{"formula": "Ag3Cu3Ga2", "sg": "No. 47", "xc": "PET-OMat-S (machine-learned potential)", "mean atomic volume [Å³ per atom]": 15.1}
{"formula": "Ni2CuAl5", "sg": "Imm2", "xc": "rMS-RPBEl", "electronic density of states near the Fermi level (within about 0.2 eV) [states/eV per atom]": 0.384}